{"compound": "gaseous Si(NMe2)(OMe)2⁺", "system": "singlet, cation of: (dimethylamido)dimethoxosilicon", "method": "ωB97X-D3(BJ)", "Si-N distance [Å]": 1.638, "Si-O distance (center to ligand) [Å]": 1.564, "smallest N-Si-O angle [degrees]": 117, "largest N-Si-O angle [degrees]": 125, "O-Si-O angle [degrees]": 117}
{"compound": "third transition state in the aqueous cleavage of the Si-N bond of Si(NH2)2(OH)-N(SiH3)2 (a cluster model of silicon nitride) by acid hydrolysis with H3O⁺", "system": "3 further explicit waters, etchant at 1 mol/L, associative path; at this point: Si-O forms", "method": "B3LYP-D4/C-PCM", "Si-N distance (bond to the leaving group) [Å]": 1.765, "magnitude of the imaginary frequency [cm-1]": 82, "Si-O distance (forming bond) [Å]": 2.419, "angle between the forming bond and the bond to the leaving group [degrees]": 178}
{"compound": "third saddle point on the path by which HF cleaves the Si–N bond of the silicon nitride model compound Si(NH2)2F-NHSiH3 in water", "system": "4 further explicit waters, etchant at 1 mol/L, associative path; at this point: 2 H transfers", "method": "B3LYP-D4/C-PCM", "Si-N distance (bond to the leaving group) [Å]": 1.822, "magnitude of the imaginary frequency [cm-1]": 1022}
{"compound": "first activated complex in the rupture of the Si-N bond of the SiCN model cluster Si(OH)3-N(CH3)2 by H2O in aqueous medium", "system": "3 further explicit waters, in pure water, associative path; at this point: Si-O forms and 2 H transfers", "method": "B3LYP-D4/C-PCM", "Si-N distance (bond to the leaving group) [Å]": 1.901, "magnitude of the imaginary frequency [cm-1]": 180, "Si-O distance (forming bond) [Å]": 2.313, "angle between the forming bond and the bond to the leaving group [degrees]": 176}
{"compound": "gas-phase reaction HfCp2Cl2 + cyclo[NHSiH2NHSiH2] → Hf(NHSiH2NHSiH2Cl)Cp2Cl", "system": "second reactant: a molecular model of a silazane ring of two Si; surface modeled: silicon nitride", "method": "ωB97X-D3(BJ)", "remark": "a structure keeps a stray imaginary mode", "Si-N distance (reacting bond in the second reactant) [Å]": 1.73, "Si-N Mayer bond order (reacting bond in the second reactant)": 1.05, "Hirshfeld charge on the Si at the reaction site in the second reactant [e]": 0.42}
{"compound": "the first intermediate in the aqueous cleavage of the Si-N bond of Si(NH2)2(OH)-NHSiH3 (a cluster model of silicon nitride) by water (helped by H2PO4⁻)", "system": "3 further explicit waters, etchant at 1 mol/L, associative path; at this point: adduct", "method": "B3LYP-D4/C-PCM", "Si-N distance (bond to the leaving group) [Å]": 1.736}
{"compound": "gas-phase reaction Si(CH3)3(NHSi(CH3)3) + cyclo[OSiH2OSiH2OSiH2] → Si(CH3)3(NHSiH2OSiH2OSiH2OSi(CH3)3)", "system": "second reactant: a molecular model of a siloxane ring of three Si; surface modeled: silica", "method": "ωB97X-D3(BJ)", "Si-N distance (reacting bond in the first reactant) [Å]": 1.73, "Si-N Mayer bond order (reacting bond in the first reactant)": 1.08, "Hirshfeld charge on the Si at the reaction site in the first reactant [e]": 0.42, "Si-O distance (reacting bond in the second reactant) [Å]": 1.64, "Si-O Mayer bond order (reacting bond in the second reactant)": 1.11, "Hirshfeld charge on the Si at the reaction site in the second reactant [e]": 0.51}
{"compound": "first transition state in the aqueous cleavage of the Si-N bond of Si(NH2)F2-N(SiH3)2 (a cluster model of silicon nitride) by acid hydrolysis with H3O⁺", "system": "3 further explicit waters, etchant at 1 mol/L, associative path; at this point: Si-O forms", "method": "B3LYP-D4/C-PCM", "Si-N distance (bond to the leaving group) [Å]": 1.675, "magnitude of the imaginary frequency [cm-1]": 44, "Si-O distance (forming bond) [Å]": 2.640, "angle between the forming bond and the bond to the leaving group [degrees]": 82}
{"compound": "sixth intermediate in the aqueous cleavage of the Si-N bond of Si(NH2)2F-NHSiH3 (a cluster model of silicon nitride) by water (helped by H2SO4)", "system": "3 further explicit waters, etchant at 1 mol/L, its parts already together, associative path; at this point: adduct", "method": "B3LYP-D4/C-PCM", "Si-N distance (bond to the leaving group) [Å]": 1.914, "Si-O distance (new bond) [Å]": 1.618, "angle between the new bond and the bond to the leaving group [degrees]": 96}
{"compound": "the first intermediate in the aqueous cleavage of the Si-N bond of Si(OH)3-NH2 (a cluster model of silicon nitride) by F⁻", "system": "4 further explicit waters, etchant at 1 mol/L, associative path; at this point: adduct", "method": "B3LYP-D4/C-PCM", "Si-N distance (bond to the leaving group) [Å]": 1.752, "Si-F distance (new bond) [Å]": 1.802, "angle between the new bond and the bond to the leaving group [degrees]": 88}
{"compound": "the intermediate in the aqueous cleavage of the Si-N bond of Si(OH)3-NHCH3 (a cluster model of SiCN) by H3PO4", "system": "3 further explicit waters, etchant at 1 mol/L, associative path; at this point: adduct", "method": "B3LYP-D4/C-PCM", "Si-N distance (bond to the leaving group) [Å]": 1.958}
{"compound": "first intermediate in the aqueous cleavage of the Si-N bond of Si(NH2)F2-N(SiH3)2 (a cluster model of silicon nitride) by HF with H3O⁺", "system": "3 further explicit waters, etchant at 1 mol/L, its parts already together, associative path; at this point: adduct", "method": "B3LYP-D4/C-PCM", "Si-N distance (bond to the leaving group) [Å]": 1.721}